Computed values

Calculations on a sheet of PbSnO2 in P4mm (2 layers) with DFT (LDA) (remark: doubtful) yield a conduction band minimum below the vacuum level of 2.4 eV.
With HSE03, we obtain for a sheet of Sn2S3Se in Pmc21 (2 layers) (remark: doubtful) a conduction band minimum below the vacuum level of 5.5 eV.
With DFT-PBEsol, we obtain for a sheet of ordered In₀.₅Al₀.₅Se a conduction band minimum below the vacuum level of 3.8 eV.
Calculations on a sheet of Sb2As2P3I3 with DFT-PBE (remark: doubtful) yield a conduction band minimum below the vacuum level of 5.2 eV.
With DFT (LDA), we obtain for the (110) surface of RbNaF2 in P4/mmm (7.9 Å film) a conduction band minimum below the vacuum level of 1.2 eV.
With HSE06@PBE, we obtain for a (001) film of KF (about 14 Å thick, with Rb for the outermost K) a conduction band minimum below the vacuum level of 0.6 eV.
Calculations on the (001) surface of rock-salt SrS in Fm-3m (17.9 Å film) with DFT-PBEsol yield a conduction band minimum below the vacuum level of 2.3 eV.
With HSEsol, we obtain for the (101̄0) facet of WTeO₆ in #148 (7.3 Å slab) a conduction band minimum below the vacuum level of 6.7 eV.
Calculations on the (112̄0) facet of MoSi₃C₄ in #156 (6.2 Å slab) with r2SCAN+rVV10 yield a conduction band minimum below the vacuum level of 4.9 eV.
With DFT-PBEsol, we obtain for a sheet of Cr2Br5Cl (remark: doubtful) a conduction band minimum below the vacuum level of 4.6 eV.
With r2SCAN+rVV10, we obtain for a sheet of PtS2 in P-3m1 (2 layers) a conduction band minimum below the vacuum level of 4.8 eV.
Calculations on the (010) facet of lithium indium selenide in #33 (8.6 Å slab) with PBE0@PBE yield a conduction band minimum below the vacuum level of 3.6 eV.
With DFT-PBE, we obtain for the (100) facet of LiCuS₂ in #58 (8.8 Å slab) a conduction band minimum below the vacuum level of 5.2 eV.
With DFT-r2SCAN, we obtain for the (101) facet of rutile germania (7.3 Å slab) a conduction band minimum below the vacuum level of 5.1 eV.
Experiment gives TiO2 (phase not stated) an electron affinity of 4 eV. Calculations on the (001) facet of titanium dioxide in #62 (13.5 Å slab) with DFT-PBE yield a conduction band minimum below the vacuum level of 4.0 eV.
Calculations on the (001) facet of lithium nitride hydride in #88 (9.8 Å slab) with DFT-PBEsol yield a conduction band minimum below the vacuum level of 1.4 eV.